{"compound": "BaRuP", "space_group": "No. 129", "system": "(100)-oriented surface, film 8.1 angstroms in thickness", "method": "r²SCAN", "DOS within ~0.2 eV of E_F [states/eV per atom]": 0.706}
{"compound": "In₃Al₂N₅", "space_group": "No. 44", "system": "neutral In-site vacancy (VIn) (site 2 of 2), 30 atoms per supercell, pure elements as reference", "method": "r²SCAN", "formation enthalpy [eV]": 6.20}
{"compound": "CaCuCl4", "space_group": "I4/mcm", "method": "GGA-PBEsol", "R(589 nm) [%]": 12.20, "refractive index n (λ = 589 nm)": 1.905, "imaginary part of the refractive index at 589 nm": 0.489, "refractive index n (λ = 193 nm)": 2.510, "imaginary part of the refractive index at 193 nm": 1.092}
{"compound": "Sb₆S₃Se₂Te₄", "space_group": "No. 8", "system": "ultrathin sheet, 2 ML", "method": "r²SCAN+rVV10", "remark": "doubtful", "CBM depth below vacuum [eV]": 4.38}
{"compound": "AuGaTe₃", "space_group": "No. 2", "system": "(010)-oriented surface, film 12.8 angstroms in thickness", "method": "HISS", "ionization energy [eV]": 5.03}
{"compound": "W₃RhB₃", "space_group": "No. 63", "method": "r²SCAN", "cell length a [angstrom]": 3.193, "b [angstrom]": 8.637, "lattice parameter c [angstrom]": 11.08}
{"compound": "antiferroelectric PbZrO₃", "system": "substitutional Hf on the Zr site (HfZr), sublattice concentration 1/8", "method": "HSE", "remark": "doubtful: two programs disagree under PBEsol", "ΔE_sub [eV]": -0.17}
{"compound": "Cu₂CdSiTe₄", "space_group": "No. 39", "method": "PBEsol+D3(BJ)", "DOS within ~0.4 eV of E_F [states/eV per atom]": 0.266}
{"compound": "Zr₃NbC₄", "space_group": "No. 65", "system": "substitutional B on the C site (BC) (next to 2 Nb and 4 Zr), x_B = 6.25%", "method": "r²SCAN", "DOS within ~0.4 eV of E_F [states/eV per atom]": 0.214}
{"compound": "Ti₆NbBi", "space_group": "No. 38", "system": "neutral He interstitial (Heᵢ), simulation box of 32 atoms", "method": "r²SCAN+SOC", "DOS within ~0.4 eV of E_F [states/eV per atom]": 1.089}
{"compound": "AsSBr", "space_group": "No. 11", "method": "DFT-LDA", "directional harmonic mean hole mass ⟨1/m_h*⟩⁻¹ [m_0]": 1.202}
{"compound": "CdPbAsP", "space_group": "No. 9", "system": "(010)-oriented surface, film 12.9 angstroms in thickness", "method": "GGA-PBEsol", "surface energy σ [J m⁻²]": 0.52}